Calculated properties

When the aqueous cleavage of the Si-C bond of SiF3-CH3 (a cluster model of a low-k organosilicate) by HF (2 further explicit waters, etchant at 1 mol/L, associative path) is calculated with DLPNO-CCSD(T)/CBS//B3LYP-D4 plus ωB97M-V/SMD solvation (remark: this method missed its lab check), the Gibbs energy barrier at 25 °C (largest rise from the reactants or any minimum reached first) is 153.4 kJ/mol and the log10 of the Eyring rate per bond in s⁻¹ (25 °C, 1 mol/L of etchant) is -14.1.
When CHCHCHCHCH surface species on a NiSi$_{2}$(111) slab with silicon termination is calculated with optB88-vdW//rev-vdW-DF2 (remark: the same calculation in rev-vdW-DF2 missed its lab check), the formation energy (against CH4(g) and H2(g)) is 5.49 eV.
We ran r2SCAN on r2SCAN+rVV10 geometries on a surface Si atom (bonded to 3 O and Cl; 1.9 Å below the surface's top heavy atom; one of 4 alike) of α-cristobalite SiO2(101) with 4.9 Cl per nm² and found that its Bader charge of Si (ground state) is 3.17 e and its Bader charge of Si (with the core hole, counting its charge) is 3.25 e.
When polar Pca2₁ ZrO$_{2}$ containing Ca on 3.12% of cation sites together with compensating O-site vacancies on 1.56% of O sites ((001) film at -1% biaxial strain, one quasi-random Zr31CaO63 cell, uniform polarization reversal with oxygen crossing the cation planes, through Pbcm) is calculated with PBEsol (remark: not checked against measurements), the switching barrier is 136.5 meV per formula unit, the energy of the reversed state relative to the start, with the dopants left in place is -0.1 meV per formula unit and the spontaneous polarization (half the charge switched along c) is 64.6 μC/cm².